DFT results

CuSnO2 (P4mm), sheet, 3 layers; r²SCAN+D3(BJ); cleavage energy 0.34 J/m²